Calculated properties

DFT-LDA run on KCdI3 (Pm-3m, no. 221), at 8 GPa finished: density of states within about 0.2 eV of the Fermi level = 0.209 states/eV per atom
LAK run on TiTa2C3 (P-3m1, no. 164), on the lattice of HfTa2C3 finished: density of states within about 0.2 eV of the Fermi level = 0.309 states/eV per atom
DFT (PBEsol) run on ordered AuCl0.5Br0.5 (Amm2, no. 38) finished: density of states within about 0.2 eV of the Fermi level = 0.202 states/eV per atom, mean Fermi velocity = 3.659 10⁵ m/s
DFT (PBEsol) run on Ni3GeSi (Cmcm, no. 63), +1.5% shear strain between [001] and [100] finished: density of states within about 0.2 eV of the Fermi level = 0.401 states/eV per atom, energy relative to the unstrained cell = 0.933 meV/atom, shear stress = 1.653 GPa
WC run on Hf2TiMoSi4 (Pm, no. 6), +2% biaxial strain in the (001) plane finished: density of states within about 0.2 eV of the Fermi level = 0.602 states/eV per atom
RPBE run on Ti2RuFeO6 (R3, no. 146) finished: density of states within about 0.2 eV of the Fermi level = 0.379 states/eV per atom, spin polarisation near the Fermi level = -98.56 %, largest spin moment on one atom = 3.554 μB
SCAN run on AuInSe2 (I4/mcm), on the lattice of TlInSe2 (remark: doubtful) finished: density of states within about 0.2 eV of the Fermi level = 0.185 states/eV per atom
DFT (PBEsol) run on Si2CGe (R3m) finished: density of states within about 0.2 eV of the Fermi level = 0.136 states/eV per atom
DFT (PBEsol) run on LaFeO3 (Pm-3m, no. 221), at 3 GPa finished: density of states within about 0.2 eV of the Fermi level = 0.482 states/eV per atom, spin polarisation near the Fermi level = -65.35 %, largest spin moment on one atom = 2.348 μB; vs lab value: LaFeO3 (Pnma) at ambient pressure: ordered moment 4.6 μB (for Fe)
r2SCAN+D3(BJ) run on CdIn2SnO6 (P-6m2, no. 187) finished: density of states within about 0.2 eV of the Fermi level = 0.084 states/eV per atom
WC+SOC run on Pd5AuSn2 (Amm2, no. 38), at 4 GPa finished: density of states within about 0.2 eV of the Fermi level = 0.362 states/eV per atom
DFT (PBEsol) run on Ag2CuSn (Pmm2, no. 25), +1.5% shear strain between [001] and [100] finished: density of states within about 0.2 eV of the Fermi level = 0.258 states/eV per atom, energy relative to the unstrained cell = 0.357 meV/atom, shear stress = 0.454 GPa
DFT (PBEsol) run on Hf3Ta3C4 (P-3m1, no. 164), at 5 GPa finished: density of states within about 0.2 eV of the Fermi level = 0.437 states/eV per atom
DFT (PBEsol) run on ordered W0.5Mo0.5Te2, nanosheet, +1.2% biaxial strain in its plane (remark: doubtful) finished: density of states within about 0.2 eV of the Fermi level = 0.177 states/eV per atom
WC run on Ti2MnSn (Fm-3m, no. 225) (remark: doubtful) finished: density of states within about 0.2 eV of the Fermi level = 1.342 states/eV per atom, mean Fermi velocity = 1.611 10⁵ m/s
DFT (PBEsol) run on LiCd2Al2 (P4/nmm, no. 129) (remark: doubtful) finished: density of states within about 0.2 eV of the Fermi level = 0.358 states/eV per atom